We ran PBEsol on HSE06 geometries on B on Al's site next to Ga on Al's site in wurtzite AlN [P63mc] (charge +1, spin 1/2, about C1 symmetry, nucleus: Al with 4 N at 1.86 to 1.88 Å, 1.88 Å from the atom with the most spin, the lower in isotropic coupling's size of 2 such) (remark: the isotropic part lacks core polarization) and found that its isotropic hyperfine parameter a for ²⁷Al is -23.9 MHz and its b(²⁷Al) = (A∥ − A_iso)/2 is 0.92 MHz.

We ran DD-PBE0 on HSE06 geometries on Be on the Al site in alpha-aluminum(III) oxide (charge 0, spin 1/2, about C1 symmetry, nucleus: Al with 6 O at 1.85 to 1.96 Å, 1.9 Å from the atom with the most spin) (remark: the isotropic part lacks core polarization) and found that its isotropic hyperfine parameter a for ²⁷Al is -19.0 MHz and its b(²⁷Al) = (A∥ − A_iso)/2 is 1.10 MHz.